First-principles data

Crystal  Method  Remark  Result
Fe(110) [Im-3m] on a KPrS2(10-14) [R-3m] substrate  r2SCAN+rVV10  this method failed a lab check: work of separation  work per unit area to separate the interface into two free surfaces 1.43 J m-2
P63/mmc Cd(0001) on Im-3m Fe(111)  r2SCAN+rVV10  -  work per unit area to separate the interface into two free surfaces 2.39 J m-2; closest atomic contact across the interface 2.67 angstrom; contact potential difference 0.17 eV
P6/mmm TaB2(0001) on Pm-3m ZrRh3(111)  r2SCAN+rVV10  -  work per unit area to separate the interface into two free surfaces 5.47 J m-2; closest atomic contact across the interface 2.46 angstrom; contact potential difference 0.37 eV
Pmn21 Cu2HgSiSe4(010) on I-42d CuGaSe2(101)  r2SCAN+rVV10  -  work per unit area to separate the interface into two free surfaces 0.26 J m-2; closest atomic contact across the interface 2.40 angstrom; potential step due to the interface dipole -0.37 eV
Ta2C(01−11) covered by Sc(0001)  r2SCAN+rVV10  -  reversible work per unit area to separate the interface into two free surfaces 3.62 J m-2; W_adh (upper limit 2 × metal surface energy) 3.00 J m-2; contact angle (CA) 0 degrees; interfacial distance 2.32 angstrom
Ru(10-10) [P63/mmc] on a CdZnTe2(100) [P-4m2] [zincblende (110)] substrate  r2SCAN+rVV10  this method failed a lab check: work of separation  work per unit area to separate the interface into two free surfaces 2.16 J m-2
ZrO2(100) [P42/nmc] on a Lu2SiO5(20-1) [C2/c] substrate  r2SCAN+rVV10  -  work per unit area to separate the interface into two free surfaces 1.61 J m-2; closest atomic contact across the interface 2.00 angstrom; potential step due to the interface dipole -0.76 eV
Bi2Se3(0001) [R-3m] on a BaSb2O6(11-20) [P-31m] substrate  r2SCAN+rVV10  -  work per unit area to separate the interface into two free surfaces 0.29 J m-2; closest atomic contact across the interface 2.80 angstrom; potential step due to the interface dipole -0.13 eV